Computed values

Within LDA on r2SCAN+rVV10 geometries, an isolated slab with 8 metal-atom layers built from bulk ferroelectric Pca21 Hf₀.₅Zr₀.₅O₂ in the (011) orientation (polar c axis, alternating Hf and Zr planes, 1×2 supercell, 3 OH⁻ adsorbed on the positive surface and 3 H⁺ on the negative surface per 75 Å² cell) (remark: not checked against measurements; includes the effect of the field from its faces' net charge; it may have no barrier to the lower form; only metastable) is found to have a slab energy in excess of the bulk crystal and free H₂O at 0 K, divided by the total area of both surfaces of 1.041 J m⁻² and an excess energy over the bulk monoclinic (P21/c) polymorph and free H₂O molecules at 0 K of 347.8 meV per cation.
Tris(dimethylamino)silane adsorbed on a full inhibitor layer of aniline (bound by aniline → C6H6N* + ½ H2; 1.9 per nm²) on bare Ru(0001) slab (1.57 nm² supercell) was studied in rev-vdW-DF2//r2SCAN+rVV10 (remark: not checked against measurements), where its energy of molecular adsorption, with negative values meaning bound equals -0.79 eV.
Within LAK on r2SCAN geometries, an O atom (bonded to 1 In, 2 Ga and 1 Zn; 3.51 Å from the defect) at interstitial H (charge +1; as a hydroxyl; nearest metals In at 2.6 Å, In at 2.7 Å, In at 2.7 Å, Zn at 2.8 Å and Ga at 3.2 Å) in amorphous oxide with a metal composition of In:Ga:Zn = 2:1:1 (remark: such values missed their lab check; a learned potential made the glass; the sign means little, as η is near 1) is found to have a NQCC C_Q for ¹⁷O of 2.36 MHz.
Within r²SCAN, orthorhombic LuPtAl [Pnma, #62] (b is the shortest and c the longest lattice vector) is found to have an a-axis lattice constant of 6.724 angstrom, a b lattice parameter of 4.354 angstrom and a length of lattice vector c of 7.667 angstrom.